Simulation summary

DFT-r2SCAN run on amorphous In-Zn oxide (In:Zn = 2:1), In atom (bonded to 5 O; 3.26 Å from the defect) at an O vacancy (charge +2; the missing O was bonded to 1 In and 3 Zn; nearest metals Zn at 1.8 Å, Zn at 2.0 Å, In at 2.7 Å, Zn at 2.7 Å and In at 3.3 Å) (remark: not checked against measurements; a learned potential made the glass; without the cell's charged background, about 0.2 eV higher per unit of positive charge; with the core hole its sign may differ) finished: initial-state In 1s binding energy relative to the average for indium in the defect-free film = -0.10 eV, In 1s BE shift (initial state only, same atom, defective minus pristine) = 0.00 eV
DFT-r2SCAN run on non-crystalline In-Ga oxide of metal composition In:Ga = 1:1, In atom (bonded to 5 O; 3.73 Å from the defect) at an O vacancy (charge +2; the missing O was bonded to 1 In and 2 Ga; nearest metals In at 2.4 Å, Ga at 2.9 Å, In at 3.3 Å, Ga at 3.4 Å and Ga at 3.5 Å) (remark: not checked against measurements; a learned potential made the glass; includes a lasting rearrangement of the glass; without the cell's charged background, about 0.2 eV higher per unit of positive charge; with the core hole its sign may differ) finished: initial-state In 1s binding energy relative to the average for indium in the defect-free film = 0.10 eV, In 1s BE shift (initial state only, same atom, defective minus pristine) = 0.06 eV
DFT-r2SCAN run on amorphous In-Ga-Zn-O (In:Ga:Zn = 10:1:1), In atom (bonded to 6 O; 3.50 Å from the defect) at an O vacancy holding two H (charge +2; as one H on metal and a hydroxyl; the missing O was bonded to 2 Ga and 1 Zn; nearest metals Ga at 1.8 Å, Zn at 1.9 Å, Ga at 2.8 Å, Ga at 3.2 Å and In at 3.5 Å) (remark: not checked against measurements; a learned potential made the glass; without the cell's charged background, about 0.2 eV higher per unit of positive charge; with the core hole its sign may differ) finished: initial-state In 1s binding energy relative to the average for indium in the defect-free film = -0.12 eV, In 1s BE shift (initial state only, same atom, defective minus pristine) = 0.00 eV
DFT-r2SCAN run on non-crystalline In-Ga oxide of metal composition In:Ga = 3:1, In atom (bonded to 5 O; 2.75 Å from the defect) at interstitial H (charge +1; as a hydroxyl; nearest metals Ga at 2.4 Å, In at 2.6 Å, In at 2.7 Å, In at 2.8 Å and In at 3.1 Å) (remark: not checked against measurements; a learned potential made the glass; without the cell's charged background, about 0.2 eV higher per unit of positive charge; with the core hole its sign may differ) finished: initial-state In 1s binding energy relative to the average for indium in the defect-free film = -0.24 eV, In 1s BE shift (initial state only, same atom, defective minus pristine) = 0.15 eV
DFT-r2SCAN run on non-crystalline In-Ga oxide of metal composition In:Ga = 1:5, In atom (neighbours O at 2.05, 2.11, 2.11, 2.11 and 2.25 Å; nearest metal Ga at 2.97 Å; 2.6 Å from the defect) at interstitial H (charge +1; as a hydroxyl; nearest metals Ga at 2.5 Å, In at 2.6 Å, Ga at 2.6 Å, In at 2.6 Å and Ga at 2.7 Å) (remark: not checked against measurements; a learned potential made the glass; without the cell's charged background, about 0.2 eV higher per unit of positive charge; with the core hole its sign may differ) finished: initial-state In 1s binding energy relative to the average for indium in the defect-free film = -0.19 eV, In 1s BE shift (initial state only, same atom, defective minus pristine) = 0.40 eV
DFT-r2SCAN run on amorphous In-Ga-Zn-O (In:Ga:Zn = 1:4:1), In atom (bonded to 5 O; to 6 O without the defect; 2.68 Å from the defect) at interstitial H (charge -1; as H on metal; nearest metals In at 1.7 Å, Ga at 2.6 Å, In at 2.7 Å, Ga at 2.8 Å and Zn at 2.8 Å) (remark: not checked against measurements; a learned potential made the glass; usually not the lowest form at this charge; without the cell's charged background, about 0.2 eV higher per unit of positive charge; with the core hole its sign may differ) finished: initial-state In 1s binding energy relative to the average for indium in the defect-free film = 0.15 eV, In 1s BE shift (initial state only, same atom, defective minus pristine) = -0.24 eV
DFT-r2SCAN run on amorphous In-Ga-Zn-O (In:Ga:Zn = 4:1:1), In atom (bonded to 6 O; 3.28 Å from the defect) at an O vacancy with one H 3.5 Å away (charge -1; as H on metal; the missing O was bonded to 2 In and 1 Ga; the metals nearest to the vacant site are In at 1.7 Å, In at 1.8 Å, In at 2.1 Å, In at 3.0 Å and In at 3.6 Å) (remark: not checked against measurements; a learned potential made the glass; it may ionize in a larger cell; metals trap two of the electrons, and in HSE06 such forms are almost never as stable as charge +1; without the cell's charged background, about 0.2 eV higher per unit of positive charge; with the core hole its sign may differ) finished: initial-state In 1s binding energy relative to the average for indium in the defect-free film = -0.28 eV, In 1s BE shift (initial state only, same atom, defective minus pristine) = 0.09 eV
DFT-r2SCAN run on amorphous In-Ga-Zn-O (In:Ga:Zn = 3:1:2), In atom (bonded to 5 O; 3.07 Å from the defect) at an O vacancy holding one H (charge -1; as H on metal; the missing O was bonded to 1 In and 3 Zn; nearest metals Zn at 1.7 Å, Zn at 1.9 Å, In at 2.0 Å, Zn at 2.1 Å and Zn at 3.3 Å) (remark: not checked against measurements; a learned potential made the glass; it may ionize in a larger cell; metals trap two of the electrons, and in HSE06 such forms are almost never as stable as charge +1; without the cell's charged background, about 0.2 eV higher per unit of positive charge; with the core hole its sign may differ) finished: initial-state In 1s binding energy relative to the average for indium in the defect-free film = 0.40 eV, In 1s BE shift (initial state only, same atom, defective minus pristine) = 0.20 eV
DFT-r2SCAN run on amorphous In-Ga-Zn-O (In:Ga:Zn = 3:1:1), In atom (bonded to 5 O; to 6 O without the defect; 2.56 Å from the defect) at an O vacancy with one H 2.7 Å away (charge -1; as H on metal; the missing O was bonded to 4 In; the metals nearest to the vacant site are In at 1.9 Å, In at 2.3 Å, In at 2.6 Å, In at 2.7 Å and In at 2.8 Å) (remark: not checked against measurements; a learned potential made the glass; it may ionize in a larger cell; metals trap two of the electrons, and in HSE06 such forms are almost never as stable as charge +1; without the cell's charged background, about 0.2 eV higher per unit of positive charge; with the core hole its sign may differ) finished: initial-state In 1s binding energy relative to the average for indium in the defect-free film = 0.21 eV, In 1s BE shift (initial state only, same atom, defective minus pristine) = 0.10 eV
DFT-r2SCAN run on amorphous In-Ga-Zn oxide (In:Ga:Zn = 3:2:1), In atom (with a share of the trapped electrons; neighbours O at 2.16, 2.20, 2.24, 2.32 and 2.55 Å; nearest metal In at 2.94 Å; 1.67 Å from the defect) at an O vacancy with one H 2.4 Å away (charge -1; as H on metal; the missing O was bonded to 1 In, 1 Ga and 2 Zn; the metals nearest to the vacant site are In at 1.7 Å, In at 1.9 Å, Ga at 2.5 Å, In at 2.5 Å and In at 3.4 Å) (remark: not checked against measurements; a learned potential made the glass; it may ionize in a larger cell; metals trap two of the electrons, and in HSE06 such forms are almost never as stable as charge +1; without the cell's charged background, about 0.2 eV higher per unit of positive charge; with the core hole its sign may differ) finished: initial-state In 1s binding energy relative to the average for indium in the defect-free film = 0.46 eV, In 1s BE shift (initial state only, same atom, defective minus pristine) = 0.35 eV
DFT-r2SCAN run on amorphous In2O3, In atom (bonded to 4 O; to 5 O without the defect; 2.19 Å from the defect) at an O vacancy with one H 3.8 Å away (charge -1; as H on metal; the missing O was bonded to 3 In; the metals nearest to the vacant site are In at 1.8 Å, In at 1.9 Å, In at 2.2 Å, In at 3.5 Å and In at 3.5 Å) (remark: not checked against measurements; a learned potential made the glass; it may ionize in a larger cell; metals trap two of the electrons, and in HSE06 such forms are almost never as stable as charge +1; without the cell's charged background, about 0.2 eV higher per unit of positive charge; with the core hole its sign may differ) finished: initial-state In 1s binding energy relative to the average for indium in the defect-free film = 0.26 eV, In 1s BE shift (initial state only, same atom, defective minus pristine) = -0.02 eV
DFT-r2SCAN run on non-crystalline In-Ga oxide of metal composition In:Ga = 2:1, In atom (bonded to 6 O; 3.99 Å from the defect) at an O vacancy (charge +2; the missing O was bonded to 4 In; nearest metals In at 2.3 Å, In at 2.3 Å, In at 2.5 Å, In at 2.7 Å and Ga at 3.8 Å) (remark: not checked against measurements; a learned potential made the glass; without the cell's charged background, about 0.2 eV higher per unit of positive charge; with the core hole its sign may differ) finished: initial-state In 1s binding energy relative to the average for indium in the defect-free film = 0.13 eV, In 1s BE shift (initial state only, same atom, defective minus pristine) = 0.61 eV
DFT-r2SCAN run on low-density amorphous InGaZnO4 (4.75 g/cm³), In atom (bonded to 4 O; 3.55 Å from the defect) at an O vacancy (charge +2; the missing O was bonded to 1 In, 1 Ga and 2 Zn; nearest metals Zn at 1.9 Å, Ga at 2.2 Å, In at 2.6 Å, Zn at 2.7 Å and Zn at 3.0 Å) (remark: not checked against measurements; a learned potential made the glass; includes a lasting rearrangement of the glass; without the cell's charged background, about 0.2 eV higher per unit of positive charge; with the core hole its sign may differ) finished: initial-state In 1s binding energy relative to the average for indium in the defect-free film = 0.50 eV, In 1s BE shift (initial state only, same atom, defective minus pristine) = 0.02 eV
DFT-r2SCAN run on amorphous In-Zn oxide (In:Zn = 1:3), In atom (bonded to 5 O; 3.37 Å from the defect) at an O vacancy holding two H (charge 0; as two H on metals; the missing O was bonded to 4 Zn; nearest metals Zn at 1.7 Å, Zn at 2.0 Å, Zn at 2.5 Å, Zn at 3.1 Å and Zn at 3.4 Å) (remark: not checked against measurements; a learned potential made the glass; includes a lasting rearrangement of the glass; with the core hole its sign may differ) finished: initial-state In 1s binding energy relative to the average for indium in the defect-free film = -0.07 eV, In 1s BE shift (initial state only, same atom, defective minus pristine) = 0.02 eV
DFT-r2SCAN run on amorphous In-Ga-Zn-O (In:Ga:Zn = 1:2:1), In atom (bonded to 5 O; 3.88 Å from the defect) at an O vacancy (charge 0; the missing O was bonded to 2 Ga and 1 Zn; nearest metals Zn at 1.6 Å, Ga at 1.7 Å, Ga at 2.3 Å, Ga at 2.8 Å and Zn at 3.7 Å) (remark: not checked against measurements; a learned potential made the glass; with the core hole its sign may differ) finished: initial-state In 1s binding energy relative to the average for indium in the defect-free film = -0.01 eV, In 1s BE shift (initial state only, same atom, defective minus pristine) = -0.12 eV
DFT-r2SCAN run on amorphous In-Ga-Zn oxide (In:Ga:Zn = 2:1:3), In atom (bonded to 6 O; 3.57 Å from the defect) at interstitial H (charge +1; as a hydroxyl; nearest metals In at 2.5 Å, In at 2.6 Å, Ga at 2.6 Å, Zn at 2.7 Å and In at 2.7 Å) (remark: not checked against measurements; a learned potential made the glass; without the cell's charged background, about 0.2 eV higher per unit of positive charge; with the core hole its sign may differ) finished: initial-state In 1s binding energy relative to the average for indium in the defect-free film = 0.22 eV, In 1s BE shift (initial state only, same atom, defective minus pristine) = 0.03 eV
DFT-r2SCAN run on amorphous In-Ga-Zn-O (In:Ga:Zn = 2:1:1), In atom (bonded to 5 O; to 6 O without the defect; 3.80 Å from the defect) at interstitial H (charge -1; as a hydroxyl; nearest metals In at 2.4 Å, Ga at 2.5 Å, In at 2.8 Å, In at 2.8 Å and In at 3.2 Å) (remark: not checked against measurements; a learned potential made the glass; it may ionize in a larger cell; metals trap two of the electrons, and in HSE06 such forms are almost never as stable as charge +1; includes a lasting rearrangement of the glass; without the cell's charged background, about 0.2 eV higher per unit of positive charge; with the core hole its sign may differ) finished: initial-state In 1s binding energy relative to the average for indium in the defect-free film = 0.10 eV, In 1s BE shift (initial state only, same atom, defective minus pristine) = -0.14 eV